DFT results

At the r2SCAN+rVV10 level, Ba₃Pd₄Sb₄ in Pmmm shows a color coordinate L* of 68, a CIELAB a* of -1, a CIE 1976 b* coordinate of 1 and a chroma (C*_ab) of 1.